DFT results

1. CH3C(O)CC(CH3)O adsorbed on Al/Rh-terminated RhAl(110) precovered with 5.9 O per nm², 1.01 nm² cell: rev-vdW-DF2 (remark: the surface itself rearranges) shortest O-Al distance (adsorbate O, surface Al) 1.82 angstrom, shortest C-Rh distance (adsorbate C, surface Rh) 2.19 angstrom, longest intra-adsorbate C-C bond length 1.50 angstrom, longest intra-adsorbate C-O bond length 1.31 angstrom